Simulation summary

formula  space group  method  electron effective mass [m_0]
tetragonal antimony oxybromide  No. 129  r²SCAN+rVV10  0.36